Calculated properties

According to optB88-vdW, a (100)-oriented Sc3GeN surface in P4/mbm, no. 127 (film thickness 12.2 Å) has a density of states within about 0.2 eV of the Fermi level of 1.013 states/eV per atom.